DFT results

Formula & Case & Theory & Remark & Result \\
\hline
α-cristobalite SiO2(101) slab terminated by 4.9 single Si–OH groups per nm² of surface & etch step (*CH2)SiF2(CH3) + HF(g) → *CH3 + SiF3(CH3)(g) (HF breaking the last Si-C back bond), 1.63 nm² cell & r2SCAN+rVV10 & charges from the smooth valence density & Bader charge QB (reacting C, TS) -1.38 e; Bader charge QB (reacting Si, TS) 3.08 e; Bader charge QB (reacting F, TS) -0.79 e; Bader charge QB (reacting H, TS) 0.49 e \\
amorphous HfO2 with 6.7 OH/nm² & reaction O-H* + AlMe3 → O-AlMe2* + CH4 (AlMe3 = trimethylaluminium), 1.19 nm² cell, gas at 10 Pa & transition-state theory on ωB97M-V//r2SCAN+rVV10 & r2SCAN+rVV10 missed its lab check on sticking probabilities; one patch of a glass that a learned potential made & log10(net TOF / s⁻¹) at 150 °C, without competing reactions 4.5; log10(net TOF / s⁻¹) at 250 °C, without competing reactions 4.4; log10(net TOF / s⁻¹) at 350 °C, without competing reactions 4.4; log10(net TOF / s⁻¹) at 450 °C, without competing reactions 4.4 \\
H interstitial in low-density amorphous InGaZnO4 (5.53 g/cm³) & charge -1, as a hydroxyl whose O is bonded to Ga at 1.93 Å, In at 2.22 Å, with the next O 2.03 Å from H & r²SCAN & a learned potential made the glass; this method's wavenumbers just missed their lab check & harmonic O-H stretching frequency 3573 1/cm; O-H bond length 0.974 angstrom; Bader atomic charge of H 0.60 e \\
a-Si3N4 slab terminated by NH2 (4.3 nm⁻²) and NH (4.3 nm⁻²) & reaction [C2H3O2]* + MoOF4 → F* + [C2H3O2]MoOF3 at a full inhibitor layer of acetic acid (bound by AcOH + NH2* → C2H3O2* + NH3; 4.3 per nm²), less one molecule per cell,, 1.16 nm² cell & r2SCAN+rVV10 & not checked against measurements; its edge-sharing tetrahedra may be unusually reactive; one patch of a glass that a learned potential made; the slab has a lower form & reaction energy from the separated reactants to the adsorbed products -1.16 eV; net reaction energy with reactants and products at infinite separation -0.36 eV \\